According to PBE, Cu2SnO4 (Fd-3m, No. 227) has a magnetic moment per atom of 0.29 μB per atom.
According to PBEsol, ZrMnSn2 (Pmm2) (spins alternating (100) planes) has a cell volume per atom of 20.3 Å³/atom.